r2SCAN meta-GGA predicts that NbO₆SmSr₂ (space group P2₁/c, no. 14) has a shear modulus of 71.3 GPa, a Young's modulus of 183 GPa, a Poisson ratio of 0.29, a density of 5.88 g/cm³, a hydrostatic bulk modulus of 143 GPa and a universal anisotropy index of 0.20. r2SCAN+U gives F₆NbTi (space group I4/mmm, no. 139) an energy above hull of 70 meV/atom and a density of 3.19 g/cm³. r2SCAN meta-GGA predicts that Fe2CoP (space group I-4) has an electrons per atom (filled shells, Fe 3d) of 6.8, a band centre from the Fermi level (filled shells, Fe 3d) of -2.95 eV, an electrons per atom (filled shells, Co 3d) of 7.9, a band centre from the Fermi level (filled shells, Co 3d) of -2.58 eV, an electrons per atom (filled shells, P 3p) of 3.9 and a band centre from the Fermi level (filled shells, P 3p) of -6.01 eV. r2SCAN meta-GGA predicts that HKS₃ (space group P2₁, no. 4) has an electron density of states mass of 1.8 m_e, an effective density of conduction states at 300 K of 6e+19 per cm³, a distance to the next conduction band of 0.33 eV, a hole mass of 1.8 m_e, a hole density of states mass of 2.6 m_e and an effective density of valence states at 300 K of 1e+20 per cm³. r2SCAN meta-GGA gives Mo₃PtRh₆ (space group P2₁/m, no. 11) a nearest neighbours (Mo–Rh) of 2.66 Å, a nearest neighbours (Rh–Rh) of 2.68 Å and a nearest neighbours (Rh–Pt) of 2.71 Å. r2SCAN meta-GGA predicts that In₃LaNi (space group I4mm, no. 107) has a field gradient Vzz (La) of 5.94 ×10²¹ V/m², a field gradient's asymmetry (La) of 0.00, a quadrupole coupling size (La) of 29.6 MHz, a highest NQR line (La) of 6.34 MHz, a field gradient Vzz (Ni) of 0.36 ×10²¹ V/m² and a field gradient's asymmetry (Ni) of 0.00. r2SCAN meta-GGA predicts that ZrNb2Ru (space group Immm) has an interband ε2 (0.5 eV) of 32, an interband ε2 (0.75 eV) of 24, an interband ε2 (1 eV) of 34, an interband ε2 (1.25 eV) of 41, an interband ε2 (1.5 eV) of 42 and an interband ε2 (2 eV) of 33. r2SCAN meta-GGA gives ordered YGa₀.₇₅Al₀.₂₅ (space group Pmm2, no. 25) a magnetic moment of 0.1 μB per atom. r2SCAN meta-GGA predicts that AlCa₂Ge₃Ni₄ (space group P4̄m2, no. 115) has a nearest neighbours (Ni–Ge) of 2.37 Å, a nearest neighbours (Ni–Al) of 2.42 Å and a nearest neighbours (Ca–Ni) of 3.08 Å. r2SCAN meta-GGA gives MnNi9Sn2 (space group P4/mmm) a site moments (Mn) of 3.59 μB. r2SCAN meta-GGA predicts that Ag₅Al₇ (space group Amm2, no. 38) has an elastic constant (C11) of 140 GPa, an elastic constant (C12) of 88.2 GPa, an elastic constant (C13) of 70.2 GPa, an elastic constant (C22) of 107 GPa, an elastic constant (C23) of 90.0 GPa and an elastic constant (C33) of 156 GPa. HSE06 hybrid DFT gives Cr₅LiSe₈ (space group Cm, no. 8) a calculated band gap of 1.0 eV. r2SCAN+rVV10 gives CZn (space group P3̄m1, no. 164) a states at the Fermi level per eV per atom of its element (Zn 3d) of 0.005 and a states at the Fermi level per eV per atom of its element (C 2p) of 0.054. r2SCAN+rVV10 predicts that AlAt₅Ba₅ (space group C2/m, no. 12) has an electrons per atom (filled shells, Ba 5p) of 5.9, a band centre from the Fermi level (filled shells, Ba 5p) of -14.82 eV, an electrons per atom (filled shells, Al 3p) of 3.9, a band centre from the Fermi level (filled shells, Al 3p) of -0.34 eV, an electrons per atom (filled shells, At 6p) of 5.7 and a band centre from the Fermi level (filled shells, At 6p) of -4.51 eV. r2SCAN+rVV10 predicts that AgCl₄KTl₂ (space group Imma, no. 74) has a mean Bader charge (K) of 0.84 e, a mean Bader charge (Tl) of 0.72 e, a mean Bader charge (Ag) of 0.62 e and a mean Bader charge (Cl) of -0.72 e. r2SCAN meta-GGA predicts that AuSn₂Y₂ (space group C2/m, no. 12) has a plasma frequency of 2.86 eV, a rms Fermi velocity of 3.47 ×10⁵ m/s, a resistivity times mean free path of 23.8 ×10⁻¹⁶ Ω m², a lowest plasma frequency of 2.46 eV, a highest plasma frequency of 3.30 eV and a resistivity times mean free path along best axis of 17.9 ×10⁻¹⁶ Ω m². r2SCAN meta-GGA gives AuMnNi₄ (space group F4̄3m, no. 216) a colour CIELAB (L*) of 81, a colour CIELAB (a*) of 2, a colour CIELAB (b*) of 4 and a colour CIELAB (C*) of 5. r2SCAN meta-GGA gives Nb₂SnTa (space group Ama2, no. 40) a mean Bader basin volume (Ta) of 18.3 Å³, a mean Bader basin volume (Nb) of 17.1 Å³ and a mean Bader basin volume (Sn) of 21.9 Å³. r2SCAN meta-GGA gives CHfOZr (space group R3m, no. 160) a shear modulus of 123 GPa, a Young's modulus of 309 GPa, a Poisson ratio of 0.26, a density of 9.94 g/cm³, a hydrostatic bulk modulus of 214 GPa and a universal anisotropy index of 0.14. r2SCAN meta-GGA predicts that CuLi₂O₂ (space group C2/m, no. 12) has a calculated least direct gap of 1.63 eV. r2SCAN meta-GGA gives Nb₁₀O₁₉SiSr (space group P6₃, no. 173) a calculated least direct gap of 0.57 eV. r2SCAN meta-GGA gives BRu₆Zr₂ (space group Fm3̄m, no. 225) a bulk modulus of 250 GPa. r2SCAN+rVV10 shifted to the HSE06 gap gives C₂₂H₁₈Br₂N₂O₈ (space group C2/m, no. 12) a refractive index at 589 nm (at 27° from c) of 1.53, a refractive index at 589 nm (along b) of 1.93 and a refractive index at 589 nm (at 29° from a) of 2.03. r2SCAN meta-GGA predicts that CuO₆P₂ (space group C2/c, no. 15) has a largest spin moment within a sphere of 0.76 μB, a mean spin splitting in the top 1 eV of filled states of 0.023 eV and a mean spin splitting in the bottom 1 eV of empty states of 0.003 eV. r2SCAN+U gives Mn2Fe3Nb(PO4)6 (space group R3) a field gradient Vzz (Nb) of -1.10 ×10²¹ V/m², a field gradient's asymmetry (Nb) of 0.00, a quadrupole coupling size (Nb) of 8.54 MHz and a highest NQR line (Nb) of 1.42 MHz. r2SCAN meta-GGA predicts that GaLa (space group P2₁2₁2₁, no. 19) has a volume of 27 Å³ per atom. r2SCAN meta-GGA gives GeNi₂Ti (space group Fm3̄m, no. 225) a permittivity at 633 nm (ε1) of 18 and a permittivity at 633 nm (ε2) of 15. r2SCAN meta-GGA predicts that ordered LaCoSn₀.₅Si₀.₅ (space group P4mm, no. 99) has an interband ε2 (3 eV) of 12 and an interband ε2 (5 eV) of 11. r2SCAN meta-GGA gives Cu₃Pd₁₂Ti (space group P4/mmm, no. 123) a nearest neighbours (Pd–Cu) of 2.71 Å, a nearest neighbours (Pd–Pd) of 2.71 Å and a nearest neighbours (Ti–Pd) of 2.73 Å. r2SCAN meta-GGA predicts that La3Pt4P2 (space group C2/m) has a formation energy of -1.4 eV per atom. r2SCAN meta-GGA gives YRh2GeSi (space group P4/nmm) a volume of 17 Å³ per atom. r2SCAN+U+rVV10 predicts that monoclinic CoC₂O₄·2H₂O has a bulk over shear modulus of 2.00, a longitudinal sound speed of 4.73 km/s, a transverse sound speed of 2.59 km/s, a mean sound speed of 2.89 km/s, a Debye temperature of 414 K and a minimum lattice thermal conductivity of 1.3 W/(m K).